Computed values

PBEsol predicts that the L12 Ni3Fe (111) surface (4.0 Å thick) (remark: doubtful) has a spin polarization P close to the Fermi level of -74.09 %.
r2SCAN predicts that a neutral O vacancy (next to 1 Hf, 1 Ti and 1 V) in HfTi2VO8 in Cmmm (24-atom cell) (remark: doubtful) has a spin polarization P close to the Fermi level of 81.23 %.
PBEsol gives a (110) slab of tetrataenite (NiFe) (10.5 Å thick) (remark: doubtful) a spin polarization P close to the Fermi level of -60.66 %.
PBEsol predicts that the L11 NiCu (11-20) surface (8.6 Å thick) (remark: doubtful) has a spin polarization P close to the Fermi level of -38.82 %.